Calculated properties

r²SCAN+SOC run on monoclinic iridium diphosphide (IrP2) (space group P21/c, #14), holes (remark: The undoped crystal's own electrons and holes change the coefficient by 10 μV/K or more up to 10¹⁹ per cm³ at 900 K, and the second set's often at heavier doping and lower temperature too. Those values hang on the gap, and on giving electrons and holes the same relaxation time. r2SCAN usually makes a gap too narrow. HSE06 gives these bands a gap of 1.17 eV) finished: peak thermoelectric power factor per relaxation time at 300 K for a thermopower magnitude of 100 μV/K or more = 18 ×10¹⁰ W/(m K² s)
r²SCAN+SOC run on rhombohedral ScWN3 (space group R3c, #161), holes finished: Seebeck coefficient at 600 K and a carrier concentration of 1e+18 cm⁻³ = 850 μV/K, Seebeck coefficient at 600 K and a carrier concentration of 1e+19 cm⁻³ = 652 μV/K, Seebeck coefficient at 600 K and a carrier concentration of 1e+20 cm⁻³ = 454 μV/K, Seebeck coefficient at 600 K and a carrier concentration of 1e+21 cm⁻³ = 256 μV/K
r²SCAN run on cubic ordered GaSb0.25As0.75 (space group P-43m, #215) finished: Fröhlich coupling constant α_h = 0.11, electron Fröhlich coupling constant = 0.038
r²SCAN run on trigonal CsCu3O2 (space group P-3m1, #164) finished: F_vib including zero-point energy at 50 K = 45 meV atom⁻¹, F_vib including zero-point energy at 100 K = 39 meV atom⁻¹, F_vib including zero-point energy at 200 K = 18 meV atom⁻¹, F_vib including zero-point energy at 298 K = -12 meV atom⁻¹, F_vib including zero-point energy at 600 K = -144 meV atom⁻¹, F_vib including zero-point energy at 1000 K = -377 meV atom⁻¹